DFT results

Compound & Space group & System & Functional & Remark & Result & lab value \\
\hline
unsupported (100) nanosheet comprising 6 cationic layers of antipolar Pbca-ZrO$_{2}$ & - & indices based on a 10.1 × 5.3 × 5.1 Å unit cell, +1.5% in-plane biaxial strain, no adsorbates & r2SCAN on r2SCAN+rVV10 geometries & not checked against measurements; it may have no barrier to the lower form; only metastable & surface energy σ (mean of both faces, relative to the equally strained crystal) 1.79 J/m²; total energy referenced to the zero-strain bulk monoclinic phase (space group P21/c) 565.8 meV per cation; absolute vacuum-level difference between the two surfaces 0.00 eV & - \\
free-standing TiO$_{2}$(110) thin film (rutile, P42/mnm, 4 cation layers) & - & 2×1 lateral cell, per face 1 × 3 O taken out and 1 × 2 N put in their place, per 38 Å² cell & r2SCAN+rVV10 & not checked against measurements & surface energy σ (mean of both faces, relative to the crystal and free NH3 and H2O at 0 K) 2.91 J/m²; E$_{sub}$ per 2 N replacing 3 O (bare film reference, NH$_{3}$ source, H$_{2}$O by-product, negative if favorable) 4.958 eV; absolute vacuum-level difference between the two surfaces 0.00 eV; IE shift vs. bare film (from bulk E$_{v}$, avg. of both faces) -0.91 eV & - \\
a free-standing (01-11) film of 6 cation layers cut from hexagonal (P-3m1) La2O3 & - & indexed on a 3.9 × 3.9 × 6.1 Å cell, 2×1 cell, with 8 H2O taken up on each face per 55 Å² cell & r2SCAN on r2SCAN+rVV10 geometries & the same calculation in r2SCAN+rVV10 missed its lab check & surface energy σ (mean of both faces, relative to the crystal and free H2O at 0 K) -1.42 J/m²; reaction energy per H$_{2}$O taken up by the bare film (negative if exothermic) -0.927 eV & - \\
tungsten (W) & Im$\bar{3}$m, cubic & (855) surface plane, miscut from (211), without reconstruction & LDA on rescaled PBEsol geometries & not checked against measurements & surface energy σ 3.98 J/m² & W (Im-3m): mean surface energy 2.9 J/m² (crystal-vapour) \\
slab model of the tetragonal HfO$_{2}$ (112) surface (P42/nmc, free-standing, 8 cation layers) & - & indices based on a 3.6 × 3.6 × 5.2 Å unit cell, +3% in-plane biaxial strain, no adsorbates & r2SCAN on r2SCAN+rVV10 geometries & not checked against measurements; it may have no barrier to the lower form; only metastable & surface energy σ (mean of both faces, relative to the equally strained crystal) 1.73 J/m²; total energy referenced to the zero-strain bulk monoclinic phase (space group P21/c) 704.9 meV per cation & - \\
a free-standing (101) film of 5 cation layers cut from tetragonal (P42/nmc) Hf0.5Zr0.5O2 & - & indexed on a 3.6 × 3.6 × 5.2 Å cell, Hf and Zr in alternate planes, with 4 × (O added as a peroxide) on each face per 45 Å² cell & r2SCAN+rVV10 & not checked against measurements; it may have no barrier to the lower form; only metastable & surface energy σ (mean of both faces, relative to the crystal and free O2 at 0 K) 2.15 J/m²; ΔE vs. bulk m-phase (P21/c) and free O$_{2}$ at 0 K 700.2 meV per cation; E$_{rel}$ with respect to the lowest minimum located for this film 12 meV per cation; absolute vacuum-level difference between the two surfaces 0.06 eV & - \\
Co & Fm-3m & (7 -1 1) surface, unreconstructed, vicinal to (100) & r2SCAN+rVV10 on rescaled PBEsol geometries & not checked against measurements & surface energy σ 2.98 J/m² & - \\
rhodium (Rh) & Fm$\bar{3}$m, cubic & (13 11 $\bar{1}$) face, miscut from (110), without reconstruction & GGA-PBEsol & not checked against measurements & surface energy σ 2.94 J/m² & - \\
zb-GaN (F-43m) (110) free-standing film of 10 cation layers & - & 3 H$_{2}$O adsorbed per side per 57 Å², (2×2) surface unit cell, indices of the 4.5 × 4.5 × 4.5 Å bulk cell & PBEsol on r2SCAN+rVV10 geometries & the same calculation in r2SCAN+rVV10 missed its lab check & surface energy σ (mean of both faces, relative to the crystal and free H2O at 0 K) 0.00 J/m²; reaction energy per H$_{2}$O taken up by the bare film (negative if exothermic) -2.309 eV & - \\
free-standing fluorite (Fm-3m) CeO$_{2}$(111) slab with 5 cation layers & - & under +2% biaxial strain, clean surfaces & r2SCAN+rVV10 & not checked against measurements & surface energy σ (mean of both faces, relative to the equally strained crystal) 1.16 J/m²; energy relative to the bulk cubic (fluorite, Fm-3m) phase without strain 406.0 meV per cation; energy of the equally strained crystal that it was cut from relative to the bulk cubic (fluorite, Fm-3m) phase without strain 22.9 meV per cation; absolute vacuum-level difference between the two surfaces 0.00 eV & - \\
TiN & Fm-3m & (331) surface, unreconstructed, vicinal to Ti-ended (111), second lowest-energy edge termination in PBEsol at midway chemical potentials, whose least coordinated atom is Ti with 2 neighbours, with 0.33 fewer N atoms per period than the crystal and its terraces would have & LDA on rescaled PBEsol geometries & not checked against measurements & surface energy σ (chemical potentials midway between the pure elements' limits) 4.75 J/m² & - \\
a free-standing (110) film of 4 cation layers cut from rutile (P42/mnm) SnO2 & - & 2×1 cell, with 2 HF taken up on each face per 43 Å² cell & one-shot HSE06 on r2SCAN+rVV10 orbitals and geometries & not checked against measurements & surface energy σ (mean of both faces, relative to the crystal and free HF at 0 K) -0.19 J/m²; ΔE vs. bulk rutile (P42/mnm) + free HF at 0 K -64.0 meV per cation; reaction energy per HF taken up by the bare film (negative if exothermic) -1.886 eV & - \\
tungsten disilicide (WSi$_{2}$) & - & (5 4 $\bar{3}$) face, C11b-type, unreconstructed (110)-vicinal surface & LDA on rescaled PBEsol geometries & not checked against measurements & surface energy σ 2.77 J/m² & - \\
Ni & Fm-3m & (111) surface, unreconstructed & LDA on rescaled PBEsol geometries & not checked against measurements & surface energy σ 2.50 J/m² & Ni (Fm-3m): mean surface energy 1.81 J/m² (solid at melting point) \\
unsupported w-ZnO(0001) film (P6_3mc, 10 cation layers) & - & 2×2 in-plane supercell, A = 36 Å², 2 OH⁻ added to the positive termination and an equal number of H⁺ to the negative one & r2SCAN+rVV10 & not checked against measurements & surface energy σ (mean of both faces, relative to the crystal and free H2O at 0 K) 0.61 J/m²; E$_{rel}$ (refs. bulk P63mc WZ and free H$_{2}$O, 0 K) 69.4 meV per cation; ΔE per surface charge pair added by H$_{2}$O uptake, vs. the bare slab (negative if favorable) -3.474 eV & - \\